Simulation summary

Within ωB97X-D3(BJ), gaseous GaMe2(OMe) (name: methoxodimethylgallium) is found to have a central atom–ligand distance d(Ga–C) of 1.954 Å, a R_Ga–O of 1.798 Å, a C–Ga–C interatomic angle of 131 °, a smallest carbon–gallium–oxygen angle of 113 ° and a θ_max(C–Ga–O) of 116 °.
Within CCSD(T)//ωB97X-D3(BJ), the gas-phase dissociative ionization e⁻ + Hacnac → acnac⁺ (rearranged) + H + 2 e⁻ (parent molecule: 4-methylamino-3-penten-2-one, acnac: the neutral radical of the 4-methylamino-3-penten-2-onato ligand) is found to have a thermochemical threshold E_th(0 K) of 10.13 eV.
ligand exchange between [CrO2F2(OH)]⁻ and HF yielding [CrO2F3]⁻ and H2O in aqueous solution was studied in r2SCAN-D4/SMD//B3LYP-D4 with no outer waters (remark: not checked against measurements, and ωB97M-V/SMD's mean absolute error on binding constants is 8.1 log units), where its log_10 K (25 °C) equals 5.6.
Au at an interstitial site in beta-Si3N4 (each chemical potential set to the energy per atom of the pure element) was studied in rev-vdW-DF2 with HSE06 band edges (remark: a lower state may be missing; not checked against measurements), where its defect formation energy with E_F halfway between the VBM and CBM equals 4.25 eV and its lowest-formation-energy charge state at midgap equals 1 e.